First-principles data

rev-vdW-DF2 predicts that the band of the Hf-O stretch of OH bonded to Hf (mixed with the bend of OH bonded to Hf; the 3rd highest in wavenumber of 3 such; 2 modes per cell) at the reacting site before the step Hf-O-H* + GaMe3 → Hf-O-GaMe2* + CH4 (earlier: HfCl4 binds at O-H and loses Cl as HCl, then H2O replaces the grafted group's Cl with OH, releasing HCl (three times)) on α-cristobalite SiO2(101) with 4.9 single silanols per nm² (1.6 nm² cell) (remark: not checked against measurements) has an infrared intensity (per cell, field normal to the surface) of 6.2 km/mol.